Calculated properties

According to MACE-MPA-0 (machine-learned potential), TiCu2Pt (P4mm) has a stiffness matrix element C44 of 82.42 GPa, a polycrystalline Poisson's ratio ν (Hill average) of 0.357, a polycrystalline P-wave velocity of 4.311 km/s, a polycrystalline transverse sound velocity of 2.031 km/s and a Debye temperature from elastic wave velocities of 281.4 K.

According to SevenNet-l3i5 (machine-learned potential), SrPt₂Cu₃ (P6/mmm) has a stiffness matrix element C44 of 53.68 GPa, a polycrystalline Poisson's ratio ν (Hill average) of 0.333, a polycrystalline P-wave velocity of 3.963 km/s, a polycrystalline transverse sound velocity of 1.983 km/s and a Debye temperature from elastic wave velocities of 255.1 K.

According to PET-OMat-S (machine-learned potential), ordered Mg₀.₆Zn₀.₄O (R3̄m) has a stiffness matrix element C44 of 65.41 GPa, a polycrystalline Poisson's ratio ν (Hill average) of 0.274, a polycrystalline P-wave velocity of 7.393 km/s, a polycrystalline transverse sound velocity of 4.127 km/s and a Debye temperature from elastic wave velocities of 637.6 K.

According to MACE-MPA-0 (machine-learned potential), Mg2In3GaO8 (R-3m) has a stiffness matrix element C44 of 53.11 GPa, a polycrystalline Poisson's ratio ν (Hill average) of 0.307, a polycrystalline P-wave velocity of 6.122 km/s, a polycrystalline transverse sound velocity of 3.231 km/s and a Debye temperature from elastic wave velocities of 462.5 K.

According to PBEsol, NaScOsH₆ (F4̄3m) has a stiffness matrix element C44 of 49.29 GPa, a polycrystalline Poisson's ratio ν (Hill average) of 0.235, a polycrystalline P-wave velocity of 5.067 km/s, a polycrystalline transverse sound velocity of 2.982 km/s and a Debye temperature from elastic wave velocities of 483.4 K.

At the SevenNet-l3i5 (machine-learned potential) level, Ir2Ag3 (R-3m) shows a stiffness matrix element C44 of 17.42 GPa, a polycrystalline Poisson's ratio ν (Hill average) of 0.384, a polycrystalline P-wave velocity of 3.774 km/s, a polycrystalline transverse sound velocity of 1.637 km/s and a Debye temperature from elastic wave velocities of 216.5 K.

At the PET-MAD-S 1.6 (machine-learned potential) level, Y₂ScGaN (P4/mmm) shows a stiffness matrix element C44 of 65.34 GPa, a polycrystalline Poisson's ratio ν (Hill average) of 0.213, a polycrystalline P-wave velocity of 5.661 km/s, a polycrystalline transverse sound velocity of 3.417 km/s and a Debye temperature from elastic wave velocities of 414.9 K.

According to PET-OMat-S (machine-learned potential), TiMoInC (P6₃mc) has a stiffness matrix element C44 of 92.88 GPa, a polycrystalline Poisson's ratio ν (Hill average) of 0.247, a polycrystalline P-wave velocity of 5.760 km/s, a polycrystalline transverse sound velocity of 3.338 km/s and a Debye temperature from elastic wave velocities of 448.9 K.